Relaxed structures from a DFT study of Li on Hf's site in HfO2 (P21/c)

They can include metastable forms, forms that only their symmetry keeps from distorting, and reference structures, such as a clean host or a free molecule. Many lattices were held, and may come from another functional. Learned potentials proposed many of the starting structures, and made any amorphous part.

A supercell with the defect (31 Hf, 1 Li and 64 O atoms, charge -3), relaxed in r2SCAN:
96
Lattice="1.7293 0 -10.4475 9.3624 0 5.2101 -5.1136 -10.3633 0.0068" pbc="T T T"
O -1.328 -8.635 -9.515
Hf 0.419 -2.354 -9.37
Hf -2.501 -10.102 -8.955
O -0.773 -5.998 -8.653
O 4.346 -0.875 -8.661
O 1.05 -9.037 -7.941
O 1.049 -3.838 -7.944
O 1.516 -6.515 -7.723
O 1.538 -1.342 -7.722
O -1.776 -9.543 -6.984
O 3.369 -4.322 -7.017
Hf -0.034 -5.393 -6.756
Hf 5.137 -5.445 -6.757
Hf 5.082 -0.208 -6.768
Hf 2.175 -7.991 -6.322
Hf 2.196 -2.813 -6.313
Hf 7.326 -2.789 -6.329
O -1.186 -6.921 -6.051
O 3.887 -6.917 -6.057
O 3.926 -1.74 -6.051
O 5.75 -3.872 -5.363
O 0.596 -9.101 -5.334
O 0.625 -3.926 -5.341
O 5.59 -9.188 -5.238
O 1.104 -6.429 -5.115
O 6.132 -6.338 -5.086
O 1.104 -1.25 -5.106
O 6.233 -1.226 -5.126
O -2.182 -8.612 -4.402
O 2.893 -8.608 -4.406
O 2.937 -3.452 -4.41
O 8.048 -3.429 -4.418
Hf 4.707 -7.574 -4.197
Hf 4.674 -2.365 -4.151
Hf -0.46 -7.551 -4.131
Hf -0.467 -2.36 -4.127
Hf 1.762 -10.131 -3.69
Hf 1.767 -4.971 -3.698
Hf 6.852 -4.955 -3.73
Hf -3.362 -10.1 -3.624
O 3.498 -0.866 -3.463
O 3.479 -6.058 -3.426
O -1.61 -6.018 -3.447
O 8.602 -0.849 -3.429
O 0.191 -9.024 -2.72
O 5.298 -9.016 -2.693
O 0.21 -3.838 -2.736
O 5.29 -3.848 -2.735
O 0.688 -6.523 -2.508
O 5.808 -6.52 -2.512
O 0.678 -1.354 -2.498
O 5.804 -1.344 -2.517
O -2.628 -9.574 -1.798
O 2.501 -9.504 -1.789
O 2.497 -4.342 -1.798
O 7.599 -4.313 -1.798
Hf -0.899 -5.431 -1.51
Hf 4.226 -5.43 -1.542
Hf 4.162 -0.194 -1.548
Hf 9.356 -0.211 -1.524
Hf 1.321 -7.985 -1.063
Hf 6.436 -7.998 -1.1
Hf 1.314 -2.82 -1.093
Hf 6.426 -2.805 -1.083
Li -3.58 -7.956 -1.047
O -1.981 -6.892 -0.803
O 3.061 -6.921 -0.806
O 3.068 -1.783 -0.837
O 8.159 -1.724 -0.826
O -0.242 -9.118 -0.109
O 4.88 -9.094 -0.127
O 4.864 -3.951 -0.118
O -0.257 -3.929 -0.108
O 0.319 -6.428 0.112
O 5.383 -6.449 0.073
O 0.291 -1.283 0.105
O 5.352 -1.267 0.115
O 2.058 -8.639 0.813
O 2.067 -3.476 0.807
O 7.173 -3.45 0.801
Hf -1.409 -7.558 1.026
Hf 3.82 -7.567 1.124
Hf 3.786 -2.377 1.08
Hf 0.889 -10.142 1.528
Hf 0.89 -4.984 1.537
Hf 5.981 -4.999 1.53
O 2.57 -6.085 1.813
O 7.697 -0.893 1.795
O 4.323 -9.119 2.396
O 4.436 -3.822 2.492
O 4.889 -6.454 2.627
O 4.926 -1.332 2.718
O 1.617 -9.507 3.428
O 6.751 -4.305 3.41
Hf 8.525 -0.141 3.696
O 7.317 -1.703 4.408

A supercell with the defect (31 Hf, 1 Li and 64 O atoms, charge -3), relaxed in HSE06:
96
Lattice="1.7293 0 -10.4475 9.3624 0 5.2101 -5.1136 -10.3633 0.0068" pbc="T T T"
O -1.308 -8.662 -9.541
Hf 0.415 -2.352 -9.37
Hf -2.496 -10.099 -8.954
O -0.789 -6.021 -8.633
O 4.335 -0.893 -8.642
O 1.059 -3.842 -7.953
O 1.061 -9.039 -7.946
O 1.504 -6.511 -7.713
O 1.524 -1.342 -7.713
O -1.764 -9.522 -7.002
O 3.38 -4.305 -7.035
Hf -0.04 -5.394 -6.755
Hf 5.131 -5.445 -6.757
Hf 5.077 -0.208 -6.767
Hf 2.177 -7.991 -6.321
Hf 2.199 -2.815 -6.314
Hf 7.332 -2.788 -6.33
O -1.199 -6.902 -6.03
O 3.876 -6.902 -6.039
O 3.914 -1.723 -6.034
O 0.636 -3.925 -5.351
O 5.762 -3.866 -5.373
O 0.604 -9.097 -5.343
O 5.592 -9.19 -5.235
O 1.091 -6.43 -5.105
O 6.11 -6.328 -5.075
O 1.091 -1.252 -5.1
O 6.222 -1.226 -5.118
O -2.173 -8.629 -4.419
O 2.897 -8.622 -4.422
O 2.949 -3.471 -4.431
O 8.06 -3.446 -4.437
Hf 4.701 -7.575 -4.197
Hf 4.67 -2.365 -4.153
Hf -0.466 -7.549 -4.131
Hf -0.473 -2.357 -4.125
Hf 1.765 -10.13 -3.69
Hf 1.771 -4.969 -3.699
Hf 6.854 -4.953 -3.731
Hf -3.359 -10.101 -3.626
O 3.466 -6.074 -3.407
O -1.622 -6.034 -3.428
O 3.486 -0.889 -3.446
O 8.591 -0.864 -3.413
O 0.201 -9.025 -2.729
O 5.309 -9.016 -2.696
O 5.3 -3.85 -2.745
O 0.222 -3.836 -2.745
O 0.676 -6.52 -2.499
O 5.797 -6.518 -2.504
O 0.668 -1.35 -2.488
O 5.794 -1.343 -2.51
O -2.609 -9.561 -1.824
O 2.51 -9.488 -1.806
O 2.508 -4.324 -1.817
O 7.61 -4.294 -1.817
Hf 4.161 -0.197 -1.551
Hf -0.903 -5.428 -1.51
Hf 4.221 -5.431 -1.543
Hf 9.351 -0.211 -1.523
Hf 1.325 -7.985 -1.062
Hf 6.437 -7.997 -1.099
Hf 1.318 -2.819 -1.093
Hf 6.431 -2.806 -1.082
Li -3.532 -7.977 -1.043
O -1.987 -6.868 -0.781
O 3.05 -6.903 -0.786
O 3.056 -1.764 -0.818
O 8.146 -1.705 -0.807
O -0.232 -9.117 -0.118
O 4.889 -9.092 -0.135
O 4.876 -3.951 -0.127
O -0.245 -3.927 -0.117
O 5.372 -6.453 0.079
O 0.311 -6.432 0.121
O 0.284 -1.286 0.114
O 5.343 -1.271 0.125
O 2.068 -8.656 0.795
O 2.08 -3.495 0.788
O 7.186 -3.466 0.783
Hf -1.412 -7.558 1.028
Hf 3.816 -7.566 1.125
Hf 3.781 -2.375 1.081
Hf 0.893 -10.142 1.529
Hf 0.895 -4.984 1.536
Hf 5.982 -4.999 1.53
O 2.554 -6.106 1.835
O 7.687 -0.907 1.813
O 4.33 -9.125 2.386
O 4.447 -3.819 2.483
O 4.875 -6.442 2.623
O 4.917 -1.327 2.727
O 1.627 -9.488 3.412
O 6.761 -4.288 3.392
Hf 8.522 -0.136 3.698
O 7.307 -1.686 4.427

A supercell with the defect (31 Hf, 1 Li and 64 O atoms, charge -3), relaxed in PBEsol:
96
Lattice="1.7293 0 -10.4475 9.3624 0 5.2101 -5.1136 -10.3633 0.0068" pbc="T T T"
O -1.318 -8.639 -9.513
Hf 0.421 -2.348 -9.37
Hf -2.502 -10.097 -8.952
O -0.775 -5.998 -8.652
O 4.343 -0.877 -8.658
O 1.052 -9.036 -7.938
O 1.048 -3.837 -7.942
O 1.514 -6.516 -7.726
O 1.537 -1.342 -7.723
O -1.774 -9.543 -6.984
O 3.371 -4.321 -7.02
Hf -0.032 -5.397 -6.755
Hf 5.136 -5.447 -6.758
Hf 5.085 -0.214 -6.767
Hf 2.174 -7.996 -6.321
Hf 2.193 -2.817 -6.313
Hf 7.326 -2.793 -6.33
O 3.885 -6.914 -6.054
O -1.188 -6.92 -6.048
O 3.924 -1.74 -6.049
O 5.75 -3.873 -5.362
O 0.597 -9.101 -5.332
O 0.625 -3.927 -5.339
O 5.59 -9.187 -5.234
O 1.103 -6.428 -5.117
O 6.131 -6.337 -5.087
O 1.103 -1.249 -5.109
O 6.233 -1.225 -5.129
O -2.181 -8.612 -4.403
O 2.895 -8.607 -4.407
O 2.94 -3.452 -4.412
O 8.049 -3.428 -4.42
Hf 4.709 -7.569 -4.194
Hf 4.677 -2.361 -4.151
Hf -0.458 -7.545 -4.131
Hf -0.466 -2.355 -4.126
Hf 1.759 -10.126 -3.691
Hf 1.765 -4.965 -3.699
Hf 6.849 -4.949 -3.73
Hf -3.365 -10.097 -3.626
O 3.495 -0.868 -3.462
O 3.475 -6.058 -3.424
O -1.613 -6.018 -3.444
O 8.599 -0.849 -3.428
O 0.191 -9.022 -2.718
O 5.298 -9.015 -2.691
O 0.21 -3.836 -2.735
O 5.29 -3.847 -2.733
O 0.688 -6.523 -2.51
O 5.807 -6.521 -2.515
O 0.678 -1.354 -2.5
O 5.803 -1.344 -2.52
O -2.627 -9.575 -1.802
O 2.502 -9.504 -1.791
O 2.499 -4.342 -1.799
O 7.6 -4.314 -1.8
Hf -0.896 -5.434 -1.509
Hf 4.226 -5.435 -1.542
Hf 4.163 -0.199 -1.549
Hf 9.357 -0.216 -1.523
Hf 1.317 -7.99 -1.064
Hf 6.434 -8.002 -1.1
Hf 1.312 -2.824 -1.094
Hf 6.423 -2.809 -1.083
Li -3.569 -7.968 -1.04
O -1.978 -6.895 -0.8
O 3.058 -6.922 -0.804
O 3.065 -1.783 -0.835
O 8.156 -1.724 -0.826
O -0.242 -9.119 -0.107
O 4.88 -9.095 -0.126
O 4.865 -3.953 -0.117
O -0.257 -3.929 -0.106
O 0.321 -6.426 0.11
O 5.382 -6.449 0.071
O 0.291 -1.281 0.104
O 5.351 -1.266 0.112
O 2.059 -8.638 0.812
O 2.07 -3.476 0.805
O 7.175 -3.45 0.799
Hf -1.4 -7.552 1.032
Hf 3.821 -7.563 1.122
Hf 3.788 -2.371 1.08
Hf 0.887 -10.138 1.528
Hf 0.888 -4.977 1.536
Hf 5.977 -4.994 1.529
O 2.564 -6.087 1.816
O 7.696 -0.892 1.796
O 4.321 -9.119 2.395
O 4.436 -3.819 2.494
O 4.886 -6.452 2.623
O 4.926 -1.332 2.716
O 1.62 -9.507 3.428
O 6.753 -4.307 3.409
Hf 8.529 -0.145 3.697
O 7.315 -1.702 4.409

A supercell with the defect (31 Hf, 1 Li and 64 O atoms, charge -3), relaxed in RPBE:
96
Lattice="1.7293 0 -10.4475 9.3624 0 5.2101 -5.1136 -10.3633 0.0068" pbc="T T T"
O -1.373 -8.574 -9.462
Hf 0.422 -2.355 -9.371
Hf -2.504 -10.101 -8.955
O -0.739 -5.95 -8.696
O 4.372 -0.833 -8.702
O 1.034 -9.032 -7.933
O 1.035 -3.831 -7.93
O 1.531 -6.522 -7.736
O 1.557 -1.344 -7.733
O 3.35 -4.358 -6.981
O -1.801 -9.586 -6.945
Hf -0.03 -5.393 -6.758
Hf 5.149 -5.449 -6.759
Hf 5.087 -0.208 -6.77
Hf 2.174 -7.992 -6.321
Hf 2.195 -2.813 -6.31
Hf 7.323 -2.791 -6.326
O -1.16 -6.96 -6.089
O 3.912 -6.948 -6.092
O 3.952 -1.776 -6.085
O 5.734 -3.886 -5.351
O 0.586 -9.107 -5.323
O 0.611 -3.931 -5.329
O 5.594 -9.183 -5.244
O 1.12 -6.425 -5.126
O 6.173 -6.359 -5.108
O 1.121 -1.244 -5.113
O 6.249 -1.224 -5.137
O -2.202 -8.577 -4.37
O 2.88 -8.576 -4.374
O 2.915 -3.412 -4.372
O 8.022 -3.391 -4.382
Hf 4.719 -7.573 -4.201
Hf -0.454 -7.551 -4.132
Hf -0.463 -2.363 -4.128
Hf 4.677 -2.362 -4.148
Hf 1.76 -10.131 -3.688
Hf 1.763 -4.97 -3.697
Hf 6.849 -4.96 -3.733
Hf -3.367 -10.094 -3.617
O -1.586 -5.984 -3.482
O 3.505 -6.022 -3.464
O 3.519 -0.821 -3.495
O 8.624 -0.817 -3.46
O 0.177 -9.02 -2.708
O 5.281 -9.013 -2.688
O 0.192 -3.838 -2.723
O 5.275 -3.844 -2.724
O 0.705 -6.528 -2.519
O 5.825 -6.525 -2.526
O 0.692 -1.358 -2.51
O 5.818 -1.347 -2.527
O -2.663 -9.593 -1.752
O 2.48 -9.54 -1.754
O 2.475 -4.379 -1.764
O 7.574 -4.354 -1.764
Hf -0.9 -5.441 -1.507
Hf 4.229 -5.43 -1.545
Hf 4.155 -0.188 -1.546
Hf 9.362 -0.214 -1.523
Hf 1.318 -7.987 -1.063
Hf 6.437 -8.001 -1.102
Li -3.63 -7.932 -1.054
Hf 1.309 -2.823 -1.093
Hf 6.421 -2.806 -1.083
O 3.089 -1.82 -0.874
O 8.182 -1.764 -0.862
O 3.083 -6.957 -0.843
O -1.969 -6.945 -0.847
O -0.258 -9.121 -0.096
O 4.868 -9.098 -0.116
O 4.848 -3.957 -0.107
O -0.273 -3.936 -0.095
O 0.329 -6.421 0.1
O 5.398 -6.445 0.064
O 0.303 -1.276 0.094
O 5.363 -1.261 0.102
O 2.038 -8.604 0.847
O 2.043 -3.438 0.842
O 7.149 -3.419 0.836
Hf -1.413 -7.559 1.021
Hf 3.827 -7.567 1.123
Hf 3.79 -2.378 1.076
Hf 0.885 -10.141 1.528
Hf 0.886 -4.983 1.541
Hf 5.979 -5.003 1.532
O 2.602 -6.044 1.774
O 7.719 -0.86 1.758
O 4.318 -9.1 2.42
O 4.42 -3.824 2.502
O 4.916 -6.48 2.636
O 4.94 -1.34 2.706
O 6.727 -4.345 3.449
O 1.595 -9.544 3.462
Hf 8.53 -0.143 3.695
O 7.338 -1.739 4.373
